Simulation summary

C replacing Al (CAl) in zinc-blende aluminum phosphide in F-43m, no. 216 (N$_{defect}$ = 1e20 cm^-3, charge state +1, free-carrier scattering omitted) was studied in PBEsol (partly with r2SCAN force constants) + T-matrix and Boltzmann transport (remark: the same calculation in r2SCAN missed its lab check on dopants that give free carriers; the defect's scattering is probably a little low), where its mean inverse phonon lifetime at 1 THz from defect-induced force-constant changes alone equals 0.059 ns⁻¹, its mean inverse phonon lifetime at 1.5 THz from defect-induced force-constant changes alone equals 0.41 ns⁻¹, its mean inverse phonon lifetime at 2 THz from defect-induced force-constant changes alone equals 2.0 ns⁻¹, its mean inverse phonon lifetime at 3 THz from defect-induced force-constant changes alone equals 31 ns⁻¹, its mean inverse phonon lifetime at 4 THz from defect-induced force-constant changes alone equals 98 ns⁻¹ and its mean inverse phonon lifetime at 6 THz from defect-induced force-constant changes alone equals 120 ns⁻¹.
An O atom (bonded to 2 In and 2 Ga at 1.86 to 2.27 Å) in a-In–Ga–Zn–O with cation ratio In:Ga:Zn = 2:1:1 (quenched, defect-free, sample ID 1) was studied in r2SCAN (remark: such values missed their lab check; a learned potential made the glass), where its nuclear quadrupole coupling constant C_Q of ¹⁷O equals 2.34 MHz and its EFG tensor asymmetry equals 0.45.
Sn single atom + V_S(top) in free-standing 1H-MoS$_2$ monolayer was studied in RPBE on r2SCAN+rVV10 geometries (remark: not checked against measurements; assumes that the spin changes freely), where its through-sheet diffusion barrier from above, starting at the landing site equals 7.17 eV and its penetration barrier from below, relative to the landing site equals 5.48 eV.
Within r2SCAN, Si$_3$Ge:Sb (P-4m2, [Sb] = 3.8×10²⁰ cm⁻³, 3.12% of Ge sites) (periodically doped ordered alloy, neutral impurities, r2SCAN cell parameters from before doping, excluding SOC) (remark: the same calculation in HSE06 missed its lab check) is found to have a calculated host band gap change from the same number of free electrons alone (jellium countercharge, no dopant atoms) of 0.000 eV.